First-principles data

Q: What does SevenNet-l3i5 (machine-learned potential) give for BaPtAuIn (R3m, #160) (remark: without LO-TO splitting)?
A: The highest Γ-point phonon frequency is 142 1/cm.

Task: estimate the SevenNet-0 (machine-learned potential) result for Ca2BiSbO6 (R3, #146).
Answer: mean atomic volume 15 Å3/atom

Task: estimate the r2SCAN meta-GGA result for Sc2ZnPd (Fm-3m) (remark: without LO-TO splitting).
Answer: highest Γ-point phonon frequency 231 1/cm

Q: What does rVV10 give for bismuth selenochloride (BiSeCl) (Pmmn, #59)?
A: The mean atomic volume is 31 Å3/atom.